Relaxed structures from a DFT study of an O vacancy near the interface of GeO2 on Ge(001)

They can include metastable forms and reference structures, such as a clean host or a free molecule. Learned potentials proposed many of the starting structures, and made any amorphous part.

A periodic cell (Ge124H6O62, charge +2), relaxed in r2SCAN:
192
Lattice="11.3532 0 0 0 11.3532 0 0.4811 -0.3806 28.5721" pbc="T T T"
O 4.955 4.831 0.077
H 4.284 9.316 0.051
O 5.762 0.556 0.549
O 3.117 2.806 0.805
O 8.529 8.221 0.754
H 11.102 5.426 1.01
Ge 7.175 1.359 1.295
Ge 2.002 7.431 1.294
Ge 9.719 9.461 1.278
Ge 1.941 1.628 1.453
Ge 4.236 4.016 1.48
Ge 10.136 4.356 1.516
Ge 3.824 9.174 1.484
Ge 7.403 7.104 1.621
Ge 0.144 8.382 2.645
Ge 8.56 11.172 2.635
Ge 0.127 2.736 2.739
Ge 2.9 5.615 2.741
Ge 3.013 11.165 2.732
Ge 5.865 2.772 2.814
Ge 5.691 8.343 2.844
Ge 8.684 5.584 3.005
Ge 10.02 1.246 4.071
Ge 1.467 9.859 4.142
Ge 4.449 1.244 4.157
Ge 1.498 4.177 4.177
Ge 10.159 7.03 4.247
Ge 7.141 9.844 4.155
Ge 7.207 4.153 4.295
Ge 4.353 6.891 4.261
Ge 2.963 2.704 5.534
Ge 8.652 2.668 5.593
Ge 2.904 8.398 5.575
Ge 8.621 8.435 5.569
Ge 11.408 11.235 5.585
Ge 5.76 5.524 5.704
Ge 0.142 5.564 5.677
Ge 5.806 11.232 5.662
Ge 1.507 1.308 6.961
Ge 10.041 4.117 7.018
Ge 7.213 7 7.005
Ge 4.343 9.798 7.006
Ge 10.007 9.83 7.033
Ge 7.228 1.291 7.051
Ge 4.337 4.083 7.052
Ge 1.547 6.982 7.062
Ge 11.466 2.705 8.443
Ge 8.606 5.552 8.423
Ge 5.774 8.387 8.445
Ge 11.433 8.388 8.45
Ge 2.914 11.232 8.404
Ge 5.776 2.689 8.468
Ge 2.944 5.534 8.482
Ge 8.614 11.227 8.499
Ge 4.32 1.277 9.846
Ge 7.181 4.153 9.844
Ge 1.52 9.805 9.832
Ge 10.047 1.302 9.88
Ge 1.508 4.114 9.883
Ge 4.377 6.956 9.876
Ge 10.011 6.959 9.856
Ge 7.168 9.806 9.885
Ge 5.704 -0.144 11.291
Ge 2.934 2.692 11.32
Ge 8.607 2.756 11.271
Ge 5.766 5.525 11.328
Ge 11.433 5.542 11.293
Ge 2.943 8.39 11.283
Ge 8.582 8.36 11.303
Ge 11.47 11.201 11.283
Ge 7.103 1.362 12.601
Ge 1.539 1.221 12.718
Ge 10.008 4.155 12.725
Ge 1.525 6.961 12.671
Ge 7.156 6.959 12.738
Ge 10.054 9.773 12.669
Ge 4.326 4.121 12.756
Ge 4.315 9.794 12.758
Ge 8.541 -0.085 13.91
Ge 11.449 2.665 14.077
Ge 11.496 8.351 14.138
Ge 5.761 2.706 14.194
Ge 2.905 5.569 14.184
Ge 8.577 5.562 14.193
Ge 5.693 8.328 14.2
Ge 2.905 -0.182 14.262
Ge 9.941 1.247 15.359
Ge 7.242 9.82 15.356
Ge 1.47 4.074 15.502
Ge 4.404 1.188 15.632
Ge 7.016 4.289 15.589
Ge 10.073 6.97 15.571
Ge 4.309 6.91 15.703
Ge 1.471 9.736 15.71
Ge 8.739 2.916 16.723
Ge 9.081 8.931 16.68
Ge 10.829 10.808 16.748
Ge 3.137 2.902 16.9
Ge 11.215 5.251 16.915
Ge 5.94 11.108 16.917
O 4.347 4.132 17.131
O 9.881 4.144 17.243
Ge 2.876 8.321 17.293
Ge 5.576 5.422 17.41
H 6.798 0.631 17.83
O 11.001 0.31 18.31
O 8.344 2.21 18.318
H 0.392 5.57 18.295
O 8.293 8.672 18.281
Ge 4.581 9.744 18.425
O 2.47 2.525 18.507
O 1.976 7.348 18.558
O 3.937 -0.182 19.269
O 10.571 7.528 19.52
O 1.134 9.693 19.591
O 7.261 4.339 19.742
O 5.373 8.764 19.733
Ge 8.529 3.094 19.808
Ge 0.909 7.976 19.813
Ge 9.172 8.568 19.78
Ge 11.235 10.89 19.85
O 10.144 3.718 19.986
O 4.27 4.194 19.973
Ge 2.889 3.105 20.095
O 9.752 10.103 20.384
Ge 5.811 4.525 20.715
O 1.555 4.005 20.765
Ge 6.258 7.821 20.838
Ge 4.141 0.321 20.915
O 7.986 7.937 20.907
O 0.493 0.704 20.964
O 8.222 2.011 21.149
O 3.217 1.764 21.17
O 5.761 6.202 21.237
O 5.825 0.626 21.307
Ge 11.255 3.872 21.325
O 1.26 7.601 21.488
O 3.632 10.285 21.863
Ge 6.736 1.925 22.061
O 5.966 3.498 22.115
O 10.901 5.397 22.067
Ge 11.478 1.061 22.639
O 10.919 2.709 22.571
O 5.763 8.376 22.553
Ge 0.418 6.721 22.762
O 10.281 -0.06 23.182
Ge 4.46 9.577 23.2
O 10.426 7.543 23.576
O 1.516 0.971 23.692
O 7.093 1.575 23.717
O 7.725 6.332 23.728
O 3.55 2.924 23.777
O 1.697 6.286 23.889
Ge 6.142 7.048 23.863
O 4.654 6.126 23.982
O 3.308 8.626 24.058
O 5.163 10.837 24.136
H 4.061 3.583 24.262
O 8.041 10.389 24.518
Ge 6.702 0.148 24.627
Ge 9.279 6.698 24.621
Ge 3.167 6.949 24.565
Ge 2.205 2.261 24.66
Ge 9.661 -0.287 24.812
O 1.013 3.513 24.892
O 10.098 5.237 25.102
O 6.086 8.258 25.116
O 10.513 9.735 25.525
H 9.65 0.984 25.637
Ge 11.273 4.283 25.995
O 8.754 7.623 26.018
O 2.815 1.547 26.13
O 6.519 0.679 26.277
O 3.093 6.757 26.291
O 1.713 10.168 26.449
Ge 7.116 8.011 26.523
O 10.378 3 26.794
O 11.803 7.706 26.907
Ge 11.539 9.428 26.878
Ge 2.675 0.112 27.092
O 0.905 5.082 27.211
O 6.38 6.581 27.193
O 4.24 10.717 27.338
Ge 1.737 6.625 27.443
O 6.931 9.451 27.476
Ge 5.962 10.937 27.514
O 8.078 4.333 27.618
Ge 9.323 3.221 28.194
Ge 6.908 5.399 28.396
O 10.784 9.904 28.389
O 1.803 0.517 28.548
O 8.579 1.645 28.507

A periodic cell (Ge124H6O62, charge +2), relaxed in r2SCAN:
192
Lattice="11.3532 0 0 0 11.3532 0 0.4811 -0.3806 28.5721" pbc="T T T"
O 4.953 4.834 0.079
H 4.282 9.32 0.061
O 5.73 0.595 0.562
O 3.122 2.801 0.802
O 8.531 8.214 0.755
H 11.103 5.41 1.005
Ge 7.17 1.359 1.311
Ge 2.003 7.436 1.313
Ge 9.721 9.451 1.298
Ge 1.948 1.624 1.456
Ge 4.237 4.013 1.485
Ge 10.142 4.346 1.533
Ge 3.828 9.172 1.497
Ge 7.411 7.099 1.641
Ge 8.555 11.161 2.637
Ge 0.136 2.722 2.744
Ge 2.904 5.604 2.742
Ge 0.144 8.378 2.66
Ge 3.016 11.164 2.736
Ge 5.868 2.775 2.82
Ge 5.695 8.333 2.853
Ge 8.695 5.579 3.017
Ge 10.025 1.231 4.077
Ge 4.458 1.236 4.165
Ge 1.508 4.165 4.187
Ge 7.148 9.83 4.17
Ge 1.477 9.851 4.155
Ge 7.216 4.144 4.306
Ge 4.357 6.878 4.27
Ge 10.172 7.019 4.266
Ge 2.974 2.691 5.531
Ge 8.659 2.655 5.588
Ge 2.914 8.385 5.575
Ge 8.632 8.423 5.571
Ge 11.414 11.223 5.587
Ge 0.152 5.545 5.679
Ge 5.768 5.509 5.707
Ge 5.813 11.222 5.659
Ge 1.521 1.292 6.965
Ge 10.051 4.097 7.023
Ge 7.229 6.984 7.01
Ge 4.354 9.783 7.011
Ge 10.022 9.809 7.044
Ge 7.243 1.273 7.054
Ge 4.35 4.062 7.059
Ge 1.56 6.963 7.068
Ge 11.477 2.686 8.429
Ge 8.621 5.532 8.414
Ge 5.786 8.366 8.431
Ge 11.451 8.366 8.443
Ge 2.924 11.213 8.393
Ge 5.795 2.666 8.456
Ge 2.961 5.515 8.47
Ge 8.628 11.211 8.487
Ge 4.341 1.249 9.841
Ge 7.204 4.126 9.839
Ge 1.538 9.783 9.835
Ge 10.071 1.275 9.877
Ge 1.525 4.089 9.873
Ge 4.396 6.932 9.871
Ge 10.032 6.932 9.86
Ge 7.191 9.774 9.876
Ge 8.637 2.732 11.242
Ge 2.945 2.662 11.287
Ge 5.79 5.5 11.297
Ge 11.457 5.51 11.273
Ge 8.61 8.345 11.289
Ge 2.966 8.367 11.256
Ge 5.714 11.162 11.26
Ge 11.487 11.175 11.266
Ge 7.145 1.3 12.553
Ge 1.561 1.196 12.707
Ge 4.342 4.098 12.722
Ge 10.05 4.111 12.715
Ge 7.186 6.918 12.719
Ge 1.539 6.952 12.657
Ge 10.074 9.757 12.679
Ge 4.334 9.757 12.756
Ge 8.564 -0.108 13.899
Ge 5.722 2.595 14.083
Ge 11.492 2.628 14.057
Ge 2.902 5.524 14.136
Ge 8.657 5.573 14.135
Ge 11.516 8.328 14.129
Ge 5.761 8.328 14.161
Ge 2.914 11.132 14.236
Ge 10.021 1.167 15.361
Ge 7.268 3.997 15.403
Ge 7.284 9.8 15.372
Ge 1.5 4.048 15.511
Ge 4.411 1.14 15.624
Ge 10.121 6.937 15.591
Ge 4.202 7.06 15.673
Ge 1.494 9.702 15.729
Ge 5.494 5.183 16.503
Ge 9.11 8.883 16.689
Ge 8.889 2.786 16.773
Ge 10.865 10.731 16.752
Ge 3.147 2.847 16.878
Ge 11.251 5.222 16.92
Ge 5.969 11.099 16.904
O 4.453 4.028 17.264
O 9.878 4.152 17.252
Ge 2.863 8.378 17.393
H 6.813 0.636 17.816
O 10.975 0.278 18.301
H 0.441 5.545 18.295
O 8.312 8.611 18.287
O 8.35 2.204 18.363
O 2.454 2.49 18.466
Ge 4.62 9.793 18.457
O 2.003 7.345 18.629
O 3.92 -0.142 19.267
O 7.043 4.334 19.598
O 10.584 7.495 19.562
O 1.117 9.686 19.608
Ge 8.392 3.184 19.806
Ge 9.175 8.527 19.798
O 5.492 8.931 19.782
Ge 0.909 7.97 19.867
Ge 11.206 10.878 19.85
O 9.948 3.925 20.042
O 4.097 4.252 19.99
Ge 2.776 3.1 20.071
O 9.733 10.075 20.389
O 1.396 3.98 20.654
Ge 5.662 4.57 20.664
Ge 4.087 0.355 20.922
O 0.447 0.719 20.94
Ge 6.261 7.866 20.868
O 7.994 7.88 20.925
O 5.608 6.277 21.046
O 3.122 1.778 21.162
O 8.115 2.134 21.173
O 5.753 0.725 21.319
Ge 11.136 3.917 21.325
O 1.267 7.618 21.54
O 3.622 10.291 21.854
Ge 6.636 2.029 22.091
O 5.883 3.614 22.104
O 10.896 5.422 22.141
O 10.822 2.708 22.531
Ge 11.453 1.087 22.619
O 5.776 8.39 22.584
Ge 0.432 6.739 22.822
O 10.294 -0.061 23.185
Ge 4.452 9.602 23.204
O 1.513 1.02 23.64
O 10.453 7.574 23.64
O 6.988 1.676 23.746
O 3.525 2.975 23.777
O 7.736 6.386 23.761
O 1.727 6.286 23.918
Ge 6.164 7.105 23.943
O 4.686 6.167 24.013
O 3.314 8.645 24.068
O 5.148 10.878 24.118
H 4.07 3.577 24.296
O 8.021 10.475 24.481
Ge 6.672 0.211 24.634
Ge 3.186 6.972 24.598
Ge 2.186 2.284 24.653
Ge 9.293 6.729 24.671
Ge 9.65 -0.24 24.814
O 0.96 3.503 24.877
O 10.083 5.251 25.137
O 6.106 8.323 25.176
H 9.653 1.049 25.611
O 10.454 9.776 25.568
Ge 11.265 4.292 26.016
O 2.811 1.555 26.107
O 8.764 7.654 26.063
O 6.499 0.705 26.292
O 3.115 6.788 26.321
O 1.683 10.208 26.417
Ge 7.133 8.043 26.589
O 10.379 3.008 26.817
O 0.464 7.723 26.864
Ge 11.528 9.444 26.881
Ge 2.667 0.124 27.084
O 0.929 5.094 27.199
O 6.395 6.597 27.216
O 4.231 10.718 27.315
Ge 1.738 6.649 27.457
O 6.95 9.493 27.522
Ge 5.946 10.96 27.533
O 8.078 4.334 27.632
Ge 9.318 3.218 28.218
Ge 6.911 5.398 28.418
O 10.812 9.892 28.414
O 1.804 0.529 28.542
O 8.573 1.639 28.514

A periodic cell (Ge124H6O62, charge -2), relaxed in r2SCAN:
192
Lattice="11.3532 0 0 0 11.3532 0 0.4811 -0.3806 28.5721" pbc="T T T"
O 4.963 4.862 0.111
H 4.305 9.278 0.052
O 5.945 0.365 0.487
O 3.126 2.846 0.825
O 8.552 8.274 0.786
H 11.11 5.444 1.009
Ge 7.225 1.317 1.267
Ge 2.033 7.427 1.305
Ge 9.751 9.495 1.313
Ge 1.928 1.673 1.443
Ge 4.262 4.039 1.511
Ge 10.145 4.38 1.531
Ge 3.831 9.185 1.484
Ge 7.394 7.14 1.569
Ge 0.177 8.394 2.643
Ge 3.009 11.19 2.698
Ge 8.606 11.2 2.669
Ge 0.149 2.779 2.763
Ge 5.896 2.751 2.774
Ge 2.936 5.638 2.769
Ge 5.709 8.37 2.837
Ge 8.672 5.625 2.978
Ge 4.456 1.263 4.143
Ge 10.054 1.284 4.101
Ge 1.488 9.884 4.144
Ge 1.526 4.215 4.204
Ge 10.162 7.058 4.24
Ge 7.162 9.869 4.165
Ge 7.224 4.159 4.271
Ge 4.384 6.926 4.278
Ge 2.996 2.736 5.535
Ge 8.674 2.71 5.593
Ge 2.934 8.437 5.578
Ge 8.647 8.471 5.57
Ge 5.821 11.268 5.649
Ge 11.444 11.267 5.592
Ge 5.796 5.542 5.69
Ge 0.154 5.606 5.674
Ge 1.543 1.343 6.973
Ge 10.064 4.157 7.029
Ge 7.242 7.026 7.003
Ge 4.369 9.84 7.016
Ge 10.037 9.864 7.046
Ge 7.249 1.33 7.052
Ge 4.372 4.12 7.062
Ge 1.567 7.025 7.068
Ge 2.95 -0.075 8.407
Ge 0.146 2.752 8.434
Ge 8.639 5.599 8.422
Ge 5.809 8.427 8.43
Ge 8.641 -0.08 8.489
Ge 5.816 2.731 8.472
Ge 2.976 5.583 8.473
Ge 11.466 8.432 8.457
Ge 1.559 9.855 9.849
Ge 4.359 1.321 9.86
Ge 10.081 1.35 9.88
Ge 1.545 4.161 9.884
Ge 7.226 4.201 9.858
Ge 4.41 7.013 9.879
Ge 10.041 7 9.872
Ge 7.204 9.842 9.886
Ge 5.74 -0.109 11.282
Ge 11.508 -0.09 11.272
Ge 2.979 2.753 11.307
Ge 8.664 2.81 11.27
Ge 5.804 5.586 11.306
Ge 11.476 5.591 11.283
Ge 8.619 8.412 11.3
Ge 2.986 8.453 11.283
Ge 7.144 1.409 12.582
Ge 1.58 1.292 12.72
Ge 4.364 4.199 12.75
Ge 10.08 4.199 12.749
Ge 1.568 7.013 12.672
Ge 7.191 7.008 12.745
Ge 10.091 9.838 12.671
Ge 4.362 9.845 12.794
Ge 8.585 -0.017 13.884
Ge 11.537 2.724 14.107
Ge 5.804 2.782 14.131
Ge 11.55 8.422 14.113
Ge 8.627 5.614 14.157
Ge 2.967 5.659 14.169
Ge 5.723 8.362 14.215
Ge 2.937 -0.098 14.258
Ge 7.272 9.897 15.328
Ge 9.998 1.292 15.365
Ge 1.584 4.16 15.547
Ge 10.118 7.034 15.536
Ge 4.422 1.339 15.606
Ge 7.098 4.302 15.56
Ge 1.53 9.783 15.728
Ge 4.372 6.922 15.779
Ge 9.122 8.994 16.628
Ge 8.804 2.971 16.675
Ge 10.877 10.83 16.715
Ge 5.929 -0.129 16.819
Ge 11.26 5.327 16.879
Ge 3.277 3.06 17.003
O 9.956 4.187 17.224
Ge 2.943 8.395 17.297
Ge 5.769 5.497 17.374
O 4.56 4.137 17.496
H 6.808 0.725 17.731
O 8.334 8.702 18.194
O 10.999 0.315 18.296
O 8.355 2.27 18.256
H 0.416 5.674 18.261
Ge 4.602 9.924 18.365
O 2.512 2.667 18.566
O 1.99 7.449 18.563
O 3.767 -0.066 19.174
O 10.559 7.586 19.49
O 5.643 9.354 19.649
O 1.11 9.742 19.706
Ge 8.425 3.04 19.811
Ge 0.884 8.015 19.821
Ge 9.085 8.559 19.775
Ge 11.16 10.9 19.849
O 7.023 4.111 19.868
O 9.995 3.77 20.057
Ge 2.874 3.094 20.225
Ge 6.077 7.634 20.193
O 4.169 4.274 20.398
O 9.68 10.118 20.353
O 7.843 7.917 20.761
Ge 4.088 0.219 20.86
O 1.444 3.877 20.861
O 11.697 0.765 20.957
O 8.245 1.795 21.031
Ge 5.771 4.327 21.106
O 5.803 0.416 21.201
O 3.209 1.687 21.206
Ge 11.134 3.841 21.379
O 1.236 7.534 21.476
O 3.536 10.236 21.841
O 6.11 5.824 21.864
Ge 6.806 1.591 21.995
O 10.848 5.369 22.137
O 5.958 3.073 22.294
O 5.544 8.182 22.313
Ge 11.351 1.046 22.645
O 10.748 2.681 22.631
Ge 11.736 6.711 22.782
Ge 4.46 9.375 23.05
O 10.226 -0.148 23.2
Ge 6.071 6.748 23.418
O 7.344 1.132 23.578
O 10.394 7.544 23.583
O 1.405 0.967 23.684
O 3.489 2.948 23.744
O 7.75 6.163 23.797
O 4.51 5.962 23.985
O 1.613 6.281 23.958
O 3.23 8.587 24.011
O 5.173 10.642 24.036
H 3.778 3.817 24.058
Ge 3.152 6.923 24.543
Ge 6.719 -0.15 24.563
Ge 2.158 2.25 24.604
Ge 9.228 6.663 24.594
O 8.08 10.104 24.654
O 6.035 7.998 24.782
Ge 9.646 10.924 24.834
O 0.998 3.512 24.895
O 10.134 5.275 25.177
O 10.664 9.693 25.519
H 9.577 0.835 25.67
O 2.8 1.476 26.035
Ge 11.296 4.302 26.013
O 8.693 7.59 26.005
O 6.488 0.538 26.166
Ge 6.97 7.868 26.231
O 3.059 6.835 26.3
O 1.791 10.062 26.633
O 10.414 3.007 26.821
Ge 11.558 9.397 26.956
Ge 2.646 0.142 27.118
O 6.302 6.472 27.062
O 11.752 7.678 27.129
O 0.968 5.051 27.235
O 6.657 9.257 27.263
Ge 1.765 6.613 27.471
Ge 5.952 10.851 27.453
O 8.076 4.306 27.644
O 4.213 10.886 27.566
Ge 9.35 3.225 28.206
Ge 6.899 5.431 28.327
O 10.749 9.966 28.409
O 1.727 0.684 28.51
O 8.628 1.636 28.496

A periodic cell (Ge124H6O62, charge -1, net moment 1 μB), relaxed in r2SCAN:
192
Lattice="11.3532 0 0 0 11.3532 0 0.4811 -0.3806 28.5721" pbc="T T T"
O 4.963 4.856 0.108
H 4.322 9.263 0.051
O 5.957 0.328 0.482
O 3.129 2.837 0.824
O 8.555 8.272 0.776
H 11.107 5.434 0.998
Ge 7.224 1.305 1.255
Ge 2.038 7.416 1.29
Ge 9.758 9.487 1.304
Ge 1.928 1.666 1.437
Ge 4.264 4.031 1.507
Ge 10.142 4.37 1.518
Ge 3.835 9.176 1.479
Ge 7.394 7.137 1.552
Ge 0.181 8.382 2.634
Ge 3.008 11.182 2.692
Ge 8.611 11.194 2.662
Ge 5.896 2.74 2.768
Ge 0.148 2.773 2.756
Ge 2.939 5.631 2.764
Ge 5.712 8.362 2.833
Ge 8.668 5.618 2.965
Ge 4.455 1.255 4.138
Ge 10.056 1.278 4.097
Ge 1.49 9.874 4.138
Ge 1.525 4.209 4.197
Ge 10.16 7.048 4.229
Ge 7.165 9.863 4.158
Ge 7.223 4.152 4.263
Ge 4.387 6.919 4.275
Ge 2.995 2.729 5.529
Ge 8.674 2.705 5.588
Ge 2.936 8.429 5.574
Ge 8.649 8.464 5.563
Ge 5.822 11.261 5.644
Ge 11.445 11.258 5.589
Ge 5.796 5.534 5.691
Ge 0.152 5.599 5.668
Ge 1.544 1.338 6.971
Ge 7.249 1.324 7.047
Ge 10.064 4.152 7.025
Ge 7.245 7.024 7.002
Ge 4.37 9.834 7.013
Ge 10.036 9.857 7.043
Ge 4.368 4.111 7.062
Ge 1.566 7.018 7.062
Ge 2.951 -0.081 8.405
Ge 0.145 2.746 8.432
Ge 8.641 5.593 8.421
Ge 5.809 8.424 8.431
Ge 8.641 -0.084 8.487
Ge 5.816 2.724 8.468
Ge 2.974 5.577 8.473
Ge 11.468 8.426 8.453
Ge 1.557 9.85 9.846
Ge 4.36 1.314 9.86
Ge 10.081 1.344 9.88
Ge 1.54 4.157 9.887
Ge 7.224 4.196 9.853
Ge 4.411 7.007 9.877
Ge 10.045 6.995 9.872
Ge 7.203 9.843 9.889
Ge 5.74 -0.108 11.292
Ge 11.508 -0.097 11.272
Ge 2.977 2.746 11.305
Ge 8.662 2.809 11.264
Ge 5.806 5.58 11.305
Ge 11.473 5.586 11.294
Ge 2.987 8.447 11.277
Ge 8.623 8.412 11.299
Ge 7.149 1.414 12.591
Ge 1.582 1.285 12.719
Ge 4.364 4.194 12.746
Ge 1.568 7.018 12.676
Ge 7.195 7.002 12.741
Ge 10.091 9.835 12.674
Ge 10.069 4.191 12.755
Ge 4.353 9.841 12.793
Ge 8.587 -0.017 13.888
Ge 11.535 2.717 14.098
Ge 5.78 2.768 14.141
Ge 11.548 8.421 14.121
Ge 2.951 5.633 14.166
Ge 8.64 5.635 14.171
Ge 5.746 8.377 14.201
Ge 2.936 -0.102 14.264
Ge 7.282 9.898 15.34
Ge 10.016 1.277 15.364
Ge 4.428 1.314 15.628
Ge 1.568 4.145 15.551
Ge 7.155 4.245 15.555
Ge 10.136 7.032 15.563
Ge 4.297 7.014 15.742
Ge 1.518 9.791 15.733
Ge 9.126 8.99 16.639
Ge 8.843 2.932 16.705
Ge 10.873 10.826 16.737
Ge 5.942 -0.148 16.846
Ge 11.266 5.316 16.906
Ge 3.258 3.037 16.989
O 9.937 4.202 17.24
Ge 5.689 5.495 17.166
Ge 2.916 8.429 17.325
O 4.53 4.166 17.451
H 6.816 0.709 17.76
O 8.327 8.707 18.202
O 10.973 0.308 18.318
O 8.377 2.225 18.268
H 0.435 5.639 18.287
Ge 4.616 9.897 18.389
O 2.521 2.643 18.553
O 1.994 7.431 18.559
O 3.796 -0.083 19.182
O 10.563 7.563 19.462
O 5.616 9.264 19.679
O 1.102 9.726 19.666
Ge 8.431 3.024 19.813
O 7.026 4.098 19.807
Ge 0.884 8 19.817
Ge 9.1 8.534 19.77
Ge 11.157 10.883 19.865
O 9.999 3.752 20.046
Ge 2.866 3.084 20.215
Ge 6.135 7.556 20.154
O 4.173 4.254 20.343
O 9.688 10.078 20.381
O 7.862 7.853 20.744
O 1.441 3.884 20.826
Ge 4.082 0.221 20.872
O 0.353 0.737 20.973
O 8.238 1.802 21.048
Ge 5.775 4.326 21.043
O 5.796 0.446 21.195
O 3.187 1.681 21.2
Ge 11.137 3.833 21.37
O 1.232 7.536 21.47
O 6.087 5.872 21.74
O 3.535 10.225 21.83
Ge 6.794 1.613 22.011
O 10.845 5.37 22.102
O 5.974 3.122 22.277
O 5.552 8.171 22.261
O 10.763 2.676 22.622
Ge 11.358 1.037 22.66
Ge 11.732 6.7 22.773
Ge 4.469 9.354 23.027
O 10.218 -0.141 23.212
Ge 6.072 6.743 23.366
O 7.308 1.162 23.598
O 10.383 7.53 23.559
O 1.415 0.957 23.692
O 3.486 2.936 23.715
O 7.743 6.138 23.715
O 4.521 5.936 23.916
O 1.617 6.257 23.932
H 3.818 3.781 24.049
O 3.243 8.553 23.977
O 5.175 10.626 24.007
Ge 3.165 6.889 24.508
Ge 6.706 -0.149 24.562
Ge 2.169 2.246 24.605
Ge 9.211 6.635 24.552
O 8.068 10.107 24.632
O 6.029 7.976 24.739
Ge 9.636 10.915 24.844
O 1.002 3.502 24.888
O 10.128 5.25 25.128
O 10.632 9.666 25.522
H 9.564 0.82 25.688
O 2.829 1.488 26.035
Ge 11.286 4.293 25.993
O 8.666 7.553 25.959
O 6.464 0.528 26.165
Ge 6.947 7.847 26.201
O 3.076 6.788 26.264
O 1.777 10.094 26.583
O 10.403 3.001 26.805
Ge 11.566 9.397 26.941
O 6.283 6.454 27.037
Ge 2.648 0.148 27.111
O 11.783 7.68 27.099
O 0.95 5.05 27.216
O 6.641 9.238 27.227
Ge 1.779 6.597 27.443
Ge 5.941 10.831 27.45
O 8.078 4.309 27.632
O 4.202 10.867 27.573
Ge 9.343 3.218 28.193
Ge 6.893 5.427 28.311
O 10.77 9.955 28.406
O 1.727 0.681 28.503
O 8.613 1.631 28.481
